Simulation summary

GGA-PBEsol predicts that SrPb4Se5 (Immm, orthorhombic) has a direction-averaged hole mass m_h (harmonic mean) of 0.176 mₑ.

r²SCAN gives ordered AlP0.5As0.5 (I-42d, tetragonal) a direction-averaged hole mass m_h (harmonic mean) of 0.318 mₑ, an arithmetic mean of the Voigt and Reuss shear moduli of 48.64 GPa, a Young's modulus E in the Hill approximation of 122.2 GPa, a C11 of 127.7 GPa, a C12 of 61.50 GPa and a C13 of 61.69 GPa.